Simulation summary

## Ti5Co2 (space group C2/c), +2% uniaxial strain along [010]
r2SCAN+rVV10 results
remark: doubtful: the average over energy may be far from the value at the Fermi level itself, and can even change the other way
electronic density of states near the Fermi level (within about 0.4 eV): 0.902 states/eV per atom

## Pd2AlSi (space group P21/c)
r2SCAN+SOC results
electronic density of states near the Fermi level (within about 0.4 eV): 0.223 states/eV per atom

## MnGeTe3 (space group R-3), ferromagnetic configuration
N12 results
electronic density of states near the Fermi level (within about 0.4 eV): 0.745 states/eV per atom
DOS spin polarization near EF: -18.65 %
maximum local spin moment: 3.174 μB

## Ti3B2O (space group Immm)
r2SCAN+D3(BJ)-ATM results
electronic density of states near the Fermi level (within about 0.4 eV): 0.222 states/eV per atom
E − E(C2/m ordering): -24.12 meV per atom

## Ti4CoIr8Al3 (space group P4/mmm), under an applied pressure of 8 GPa
HSEsol results
electronic density of states near the Fermi level (within about 0.4 eV): 0.372 states/eV per atom
DOS spin polarization near EF: -12.05 %
maximum local spin moment: 2.219 μB

## Sc2RuAu (space group P42/mmc)
TASK results
electronic density of states near the Fermi level (within about 0.4 eV): 0.418 states/eV per atom

## Ni3HgAlGa (space group Pmmm), -0.5% biaxial strain in the (001) plane
DFT-PBEsol results
electronic density of states near the Fermi level (within about 0.4 eV): 0.473 states/eV per atom
E_strain: 0.357 meV per atom
mean in-plane stress (negative in compression): -0.933 GPa

## Sc6Ru4FeCo (space group P4/mmm), ε_[100] = +3%, uniaxial
DFT-r2SCAN results
electronic density of states near the Fermi level (within about 0.4 eV): 0.682 states/eV per atom
DOS spin polarization near EF: -29.15 %
maximum local spin moment: 2.722 μB

## C24H12Cl4N4O2S8 (space group P-1), at 1 GPa
rVV10 results
electronic density of states near the Fermi level (within about 0.4 eV): 0.077 states/eV per atom

## Mo3VSe4Te4 (space group Pm), -4.5% strain along the [010] axis, no transverse cell relaxation
DFT-PBEsol results
electronic density of states near the Fermi level (within about 0.4 eV): 0.390 states/eV per atom

## Sc2PdAu (space group P4/mmm)
DFT-PBEsol results
electronic density of states near the Fermi level (within about 0.4 eV): 0.765 states/eV per atom

## CoNiPt2 (space group Pmmm), Pmmm-ordered, unlike-pair fraction 17%
DFT-PBEsol results
electronic density of states near the Fermi level (within about 0.4 eV): 1.319 states/eV per atom
DOS spin polarization near EF: -41.50 %
maximum local spin moment: 1.858 μB